First-principles data

When tricarbonyl(trimethylenemethane)ruthenium adsorbed on a full inhibitor layer of pinacolborane (bound by HBpin → BC6H12O2* + ½ H2; 2.5 per nm²) on bare (0001) face of ruthenium (1.57 nm² cell, gas at 10 Pa) is calculated with transition-state theory on rev-vdW-DF2//r²SCAN+rVV10 (remark: not checked against measurements; with estimated vibrations), the log10 of the equilibrium fractional coverage by the intact molecule at 250 °C, ignoring reactions is -11.0.

We ran transition-state theory on r²SCAN+rVV10 on tricarbonyl(trimethylenemethane)ruthenium adsorbed on a full inhibitor layer of butanoic acid (bound by nPrCOOH → C4H7O2* + ½ H2; 6.1 per nm²), less one molecule per cell, on bare (111) face of copper (1.48 nm² cell, gas at 10 Pa) (remark: not checked against measurements; with estimated vibrations) and found that its log10 of the equilibrium fractional coverage by the intact molecule at 250 °C, ignoring reactions is -9.7.

When tetrakis(dimethylamido)hafnium adsorbed on a full inhibitor layer of phenylphosphonic acid (bound by PhPO3H2 → PC6H6O3* + ½ H2; 2.0 per nm²), less one molecule per cell, on bare (110) face of tungsten (1.48 nm² cell, gas at 10 Pa) is calculated with transition-state theory on r²SCAN+rVV10 (remark: not checked against measurements; with estimated vibrations), the log10 of the equilibrium fractional coverage by the intact molecule at 250 °C, ignoring reactions is 0.0.

We ran transition-state theory on rev-vdW-DF2//r²SCAN+rVV10 on bis(ethylcyclopentadienyl)ruthenium adsorbed on a full inhibitor layer of 1,3-diisopropylimidazol-2-ylidene (bound by IiPr → C9H15N2* + ½ H2; 1.7 per nm²), less one molecule per cell, on pristine (100) surface of TiN (1.78 nm² cell, gas at 10 Pa) (remark: not checked against measurements; its electronic state is in doubt; with estimated vibrations) and found that its log10 of the equilibrium fractional coverage by the intact molecule at 250 °C, ignoring reactions is -5.7.

We ran transition-state theory on optB88-vdW//r²SCAN+rVV10 on trichloro(cyclopentadienyl)hafnium adsorbed on a full inhibitor layer of acetic acid (bound by AcOH + OH* → C2H3O2* + H2O; 6.7 per nm²) on amorphous HfO2 with 6.7 OH per nm² (1.19 nm² cell, gas at 10 Pa) (remark: not checked against measurements; one patch of a glass that a learned potential made; with estimated vibrations) and found that its log10 of the equilibrium fractional coverage by the intact molecule at 250 °C, ignoring reactions is -5.0.

We ran transition-state theory on HSE06-D3(BJ)//r²SCAN+rVV10 on tricarbonyl(trimethylenemethane)ruthenium adsorbed on a full inhibitor layer of aniline (bound by aniline → C6H6N* + H*; 2.7 per nm²), less one molecule per cell, on clean a-Al2O3 surface (1.11 nm² cell, gas at 10 Pa) (remark: not checked against measurements; one patch of a glass that a learned potential made; with estimated vibrations) and found that its log10 of the equilibrium fractional coverage by the intact molecule at 250 °C, ignoring reactions is -4.0.

When tricarbonyl(trimethylenemethane)ruthenium adsorbed on a full inhibitor layer of ethanol (bound by EtOH + OH* → C2H5O* + H2O; 5.7 per nm²) on Co native oxide surface model: wurtzite CoO(0001), 5.7 OH/nm², all bridging (1.40 nm² cell, gas at 10 Pa) is calculated with transition-state theory on r²SCAN+rVV10 (remark: not checked against measurements; with estimated vibrations), the log10 of the equilibrium fractional coverage by the intact molecule at 250 °C, ignoring reactions is -10.8.

When RuO4 adsorbed on GaN(0001), with OH on three in four of the top Ga atoms and H2O on the rest (1.05 nm² cell, gas at 10 Pa) is calculated with transition-state theory on optB88-vdW//r²SCAN+rVV10 (remark: not checked against measurements; the polar slab has an unscreened field; the slab has a lower form), the log10 of the equilibrium fractional coverage by the intact molecule at 250 °C, ignoring reactions is -8.0.